Computed values

Fe2TlSnO6 (R3), Si(Sn), 1 in 4
functional: DFT-PBEsol
energy of substitution: -2.47 eV